crystal	symmetry	case	method	remark	result
HfCu4Zn	F-43m	-	PBEsol	-	density of states within about 0.2 eV of the Fermi level 0.195 states/eV per atom; shear modulus (Hill average) 72.13 GPa; Young's modulus (Hill average) 187.6 GPa; elastic constant C11 229.3 GPa; elastic constant C12 120.7 GPa; elastic constant C44 87.19 GPa
BaSrNi2Si2	P4mm	-	PBEsol	-	density of states within about 0.2 eV of the Fermi level 0.672 states/eV per atom; shear modulus (Hill average) 18.51 GPa; Young's modulus (Hill average) 45.03 GPa; elastic constant C11 91.55 GPa; elastic constant C12 0.64 GPa; elastic constant C13 14.46 GPa
MoTi3Ge2	#123	-	HISS	-	density of states within about 0.2 eV of the Fermi level 0.409 states/eV per atom
PdBaSbO6	#149	-	r2SCAN	-	density of states within about 0.2 eV of the Fermi level 0.778 states/eV per atom
CuAg2In	I4/mmm	-	HSE06	-	density of states within about 0.2 eV of the Fermi level 0.268 states/eV per atom; mean Fermi velocity 13.56 10⁵ m/s
Al3Rh2Ta	#99	-	WC	doubtful: the average over energy may be far from the value at the Fermi level itself, and can even change the other way	density of states within about 0.2 eV of the Fermi level 0.489 states/eV per atom
SnHgCu2Se2Te2	#42	-0.5% [010] uniaxial strain	PBEsol	-	density of states within about 0.2 eV of the Fermi level 0.106 states/eV per atom; energy relative to the unstrained cell 0.098 meV/atom; uniaxial stress, positive in tension -0.261 GPa
Al3ZnSc2	#166	-	LDA	-	density of states within about 0.2 eV of the Fermi level 0.737 states/eV per atom
Hf2C	#162	using the Nb2C cell parameters	HSE06	-	density of states within about 0.2 eV of the Fermi level 0.601 states/eV per atom
PbSnGe2	#26	+1.6% (001) biaxial strain	MN15-L	-	density of states within about 0.2 eV of the Fermi level 0.082 states/eV per atom
GaAgSe2	#31	-	r2SCAN	-	density of states within about 0.2 eV of the Fermi level 0.036 states/eV per atom; energy relative to the I-42d structure 89.00 meV/atom
Cu2Ge	Fm-3m	-	HISS	-	density of states within about 0.2 eV of the Fermi level 0.300 states/eV per atom; mean Fermi velocity 13.11 10⁵ m/s
CaCo2O6	P-31m	-	HSE06	-	density of states within about 0.2 eV of the Fermi level 0.135 states/eV per atom; spin polarisation near the Fermi level -100 %; largest spin moment on one atom 1.059 μB
Ag3Au2	#139	under an applied pressure of 3 GPa	PBEsol	-	density of states within about 0.2 eV of the Fermi level 0.276 states/eV per atom
Ti2ZrSi6	#21	-	HSE06	-	density of states within about 0.2 eV of the Fermi level 0.324 states/eV per atom
TiAuIn2	P4/mmm	-3.6% uniaxial strain along [001]	r2SCAN	-	density of states within about 0.2 eV of the Fermi level 0.515 states/eV per atom; mean Fermi velocity 4.436 10⁵ m/s; energy relative to the unstrained cell 7.619 meV/atom; uniaxial stress, positive in tension -3.342 GPa